First-principles data

According to r2SCAN-D4/SMD//B3LYP-D4, the aqueous cleavage of the Si-H bond of Si(GeH3)3-H (a cluster model of SiGe) by HF2⁻ with NH4⁺ (3 further explicit waters, etchant at 1 mol/L, its parts already together, associative path) (remark: this method missed its lab check) has a Gibbs free energy of association of the separated reactants into the reactant complex at 25 °C of 25.2 kJ mol⁻¹, a G_rel of the intermediate (adduct, 25 °C, separated reactants as reference) of 64.1 kJ mol⁻¹, a relative Gibbs energy of TS2 (Si-H cleavage and H transfer, 25 °C, separated reactants = 0) of 79.3 kJ mol⁻¹ and a Gibbs free energy of the product complex relative to the separated reactants at 25 °C of -25.1 kJ mol⁻¹. According to r2SCAN-D4/SMD//B3LYP-D4, the aqueous cleavage of the Si-N bond of Si(NHSiH3)F2-NHSiH3 (a cluster model of silicon nitride) by HO2⁻ (keeping its O-O bond) (3 further explicit waters, etchant at 1 mol/L, associative path) (remark: this method missed its lab check) has a Gibbs free energy of association of the separated reactants into the reactant complex at 25 °C of 11.2 kJ mol⁻¹, a free energy of the Si–O bond-forming transition state TS1 relative to the isolated reactants at 25 °C of 22.0 kJ mol⁻¹, a G(first intermediate, adduct) − G(separated reactants) at 25 °C of -33.0 kJ mol⁻¹, a ΔG(IM2) relative to isolated reactants (adduct, T = 25 °C) of -4.5 kJ mol⁻¹, a ΔG(separated reactants → Si-N cleavage TS3) at 25 °C of 11.2 kJ mol⁻¹ and a Gibbs free energy of the product complex relative to the separated reactants at 25 °C of -59.4 kJ mol⁻¹. According to ωB97M-V/SMD//B3LYP-D4, HF attack on the Si–N bond of Si(SiH₃)₂(NH₂)–NHSiH₃ (SiRN cluster model) in water (microsolvated by 3 extra waters, 1 mol/L etchant, associative route) (remark: this method missed its lab check) has a Gibbs free energy of association of the separated reactants into the reactant complex at 25 °C of 8.0 kJ mol⁻¹, a free energy of the Si–F bond-forming transition state TS1 relative to the isolated reactants at 25 °C of 14.5 kJ mol⁻¹, a G(first intermediate, adduct) − G(separated reactants) at 25 °C of -33.0 kJ mol⁻¹, a ΔG(separated reactants → TS2) at 25 °C with 2 H transfers in TS2 of 39.0 kJ mol⁻¹, a ΔG(IM2) relative to isolated reactants (adduct, T = 25 °C) of -3.1 kJ mol⁻¹ and a Gibbs free energy of the product complex relative to the separated reactants at 25 °C of -58.0 kJ mol⁻¹. According to r2SCAN-D4/SMD//B3LYP-D4, the aqueous cleavage of the Si-Si bond of SiF3-SiH3 (a cluster model of silicon) by NH2O⁻ (3 further explicit waters, etchant at 1 mol/L, associative path) (remark: this method missed its lab check) has a Gibbs free energy of association of the separated reactants into the reactant complex at 25 °C of 35.8 kJ mol⁻¹, a G(first intermediate, adduct) − G(separated reactants) at 25 °C of -38.2 kJ mol⁻¹, a Gibbs free energy of TS2 (Si–O bond formation with H transfer) relative to the separated reactants at 25 °C of -17.4 kJ mol⁻¹, a ΔG(IM2) relative to isolated reactants (adduct, T = 25 °C) of -60.1 kJ mol⁻¹, a ΔG(separated reactants → Si-N cleavage TS3) at 25 °C of -37.5 kJ mol⁻¹ and a relative Gibbs energy of intermediate 3 (adduct, 25 °C, separated reactants = 0) of -76.1 kJ mol⁻¹. At the r2SCAN-D4/SMD//B3LYP-D4 level, the cleavage of the Si–Ge bond by aqueous F⁻ in the Si(GeH₃)(OH)₂-GeH₃ cluster model of SiGe (microsolvated by 2 extra waters, 1 mol/L etchant, associative route) (remark: this method missed its lab check) shows a Gibbs free energy of association of the separated reactants into the reactant complex at 25 °C of -8.2 kJ mol⁻¹, a free energy of the Si–F bond-forming transition state TS1 relative to the isolated reactants at 25 °C of 16.3 kJ mol⁻¹, a G(first intermediate, adduct) − G(separated reactants) at 25 °C of 3.5 kJ mol⁻¹, a ΔG of TS2 vs. separated reactants (Si–Ge cleavage, 25 °C) of 7.3 kJ mol⁻¹, a Gibbs free energy change at 25 °C from the separated reactants to the second intermediate, with the bond broken and a new group bonded to the central atom of -16.2 kJ mol⁻¹ and a Gibbs energy ΔG of transition state 3 (hydrogen transfer step) with respect to infinitely separated reactants at 25 °C of -16.6 kJ mol⁻¹. According to LC-ωPBE-D3(BJ)/SMD//B3LYP-D4, the reaction Si(OH)₃-SiH₂F + H2O (Si-Si cleavage, aqueous, Si cluster model) (associative route in pure H₂O, 3 explicit waters in addition to the reactants) (remark: this method missed its lab check) has a Gibbs free energy of association of the separated reactants into the reactant complex at 25 °C of 13.6 kJ mol⁻¹, a free energy of the Si–O bond-forming transition state TS1 relative to the isolated reactants at 25 °C of 53.9 kJ mol⁻¹, a G(first intermediate, adduct) − G(separated reactants) at 25 °C of 46.4 kJ mol⁻¹, a G_TS2 − ΣG(isolated reactants) at 25 °C (cleavage of the Si–Si bond and transfer of H) of 112.8 kJ mol⁻¹, a Gibbs free energy change at 25 °C from the separated reactants to the second intermediate, with the bond broken and a new group bonded to the central atom of 80.6 kJ mol⁻¹ and a Gibbs free energy of TS3 (3 H transfers) relative to the separated reactants at 25 °C of 77.2 kJ mol⁻¹. At the ωB97M-V/SMD//B3LYP-D4 level, the aqueous cleavage of the Si-O bond of Si(OH)2-O in the ring Si(OH)2O(SiH2O)3 (a cluster model of SiO2) by OH⁻ with N(CH3)4⁺ (associative mechanism, 3 additional explicit waters, preformed etchant complex at 1 mol/L) (remark: this method missed its lab check) shows a Gibbs free energy of association of the separated reactants into the reactant complex at 25 °C of -20.2 kJ mol⁻¹, a ΔG‡(TS1) vs. separated reactants (Si–O formation + H transfer, 25 °C) of 32.6 kJ mol⁻¹, a G_rel of the intermediate (adduct, 25 °C, separated reactants as reference) of -5.8 kJ mol⁻¹, a ΔG of TS2 vs. separated reactants (Si–O cleavage, 25 °C) of 19.3 kJ mol⁻¹ and a Gibbs free energy of the product complex relative to the separated reactants at 25 °C of -23.9 kJ mol⁻¹. At the ωB97M-V/SMD//B3LYP-D4 level, the reaction of H₃PO₄ with Si(OSiH₃)F₂–OSiH₃ (model compound for SiO₂) that cleaves the Si–O linkage in aqueous solution (microsolvated by 6 extra waters, 1 mol/L etchant, associative route) (remark: this method missed its lab check) shows a Gibbs free energy of association of the separated reactants into the reactant complex at 25 °C of 25.2 kJ mol⁻¹, a Gibbs energy change at 25 °C on going from the separated reactants to transition state 1 (Si-O formation accompanied by 2 H transfers) of 48.3 kJ mol⁻¹, a G(first intermediate, adduct) − G(separated reactants) at 25 °C of 33.4 kJ mol⁻¹, a ΔG(separated reactants → TS2) at 25 °C with 3 H transfers in TS2 of 66.3 kJ mol⁻¹, a ΔG(IM2) relative to isolated reactants (adduct, T = 25 °C) of 60.7 kJ mol⁻¹ and a ΔG(separated reactants → Si-O cleavage TS3) at 25 °C of 66.9 kJ mol⁻¹.